{"formula": "BaMnO(BO3)", "sg": "Pnma", "xc": "r2SCAN+U", "size of the Mn NMR quadrupolar coupling CQ [MHz]": 37.6, "highest pure quadrupole resonance frequency of manganese [MHz]": 10.2, "EFG tensor eigenvalue Vzz for B [×10²¹ V/m²]": 2.66, "quadrupole asymmetry parameter for boron": 0.16, "size of the B NMR quadrupolar coupling CQ [MHz]": 2.61, "highest pure quadrupole resonance frequency of boron [MHz]": 1.31}
{"formula": "SrCu2Ga", "sg": "R-3m", "xc": "r2SCAN meta-GGA", "size of the Cu NMR quadrupolar coupling CQ [MHz]": 34.0, "highest pure quadrupole resonance frequency of copper [MHz]": 17.0, "EFG tensor eigenvalue Vzz for Ga [×10²¹ V/m²]": 9.29, "quadrupole asymmetry parameter for gallium": 0.00, "size of the Ga NMR quadrupolar coupling CQ [MHz]": 38.4, "highest pure quadrupole resonance frequency of gallium [MHz]": 19.2}
{"formula": "K2CuNbS4", "sg": "Fddd", "xc": "r2SCAN+rVV10", "size of the Cu NMR quadrupolar coupling CQ [MHz]": 9.73, "highest pure quadrupole resonance frequency of copper [MHz]": 4.94, "EFG tensor eigenvalue Vzz for Nb [×10²¹ V/m²]": -6.80, "quadrupole asymmetry parameter for niobium": 0.22, "size of the Nb NMR quadrupolar coupling CQ [MHz]": 52.6, "highest pure quadrupole resonance frequency of niobium [MHz]": 8.73}
{"formula": "RuAsPo", "sg": "P21/c", "xc": "r2SCAN meta-GGA", "size of the As NMR quadrupolar coupling CQ [MHz]": 140, "highest pure quadrupole resonance frequency of arsenic [MHz]": 78.2, "EFG tensor eigenvalue Vzz for Po [×10²¹ V/m²]": 26.7, "quadrupole asymmetry parameter for polonium": 0.36}
{"formula": "ScNiPtGa", "sg": "P-3m1", "xc": "r2SCAN meta-GGA", "size of the Ni NMR quadrupolar coupling CQ [MHz]": 14.9, "highest pure quadrupole resonance frequency of nickel [MHz]": 7.44}
{"formula": "Sc2CoAl4Si2", "sg": "I4/mmm", "xc": "r2SCAN meta-GGA", "size of the Co NMR quadrupolar coupling CQ [MHz]": 30.9, "highest pure quadrupole resonance frequency of cobalt [MHz]": 6.62, "EFG tensor eigenvalue Vzz for Al [×10²¹ V/m²]": 3.61, "quadrupole asymmetry parameter for aluminum": 0.92, "size of the Al NMR quadrupolar coupling CQ [MHz]": 12.8, "highest pure quadrupole resonance frequency of aluminum [MHz]": 3.43}
{"formula": "NiV2Se4S2", "sg": "C2/m", "xc": "r2SCAN+rVV10", "size of the V NMR quadrupolar coupling CQ [MHz]": 2.93, "highest pure quadrupole resonance frequency of vanadium [MHz]": 0.610, "EFG tensor eigenvalue Vzz for S [×10²¹ V/m²]": 4.34, "quadrupole asymmetry parameter for sulfur": 0.48, "size of the S NMR quadrupolar coupling CQ [MHz]": 7.28, "highest pure quadrupole resonance frequency of sulfur [MHz]": 3.77}
{"formula": "Zr2Ni3Zn", "sg": "P63/mmc", "xc": "r2SCAN meta-GGA", "size of the Ni NMR quadrupolar coupling CQ [MHz]": 4.89, "highest pure quadrupole resonance frequency of nickel [MHz]": 2.78, "EFG tensor eigenvalue Vzz for Zn [×10²¹ V/m²]": -2.48, "quadrupole asymmetry parameter for zinc": 0.00, "size of the Zn NMR quadrupolar coupling CQ [MHz]": 7.31, "highest pure quadrupole resonance frequency of zinc [MHz]": 2.19}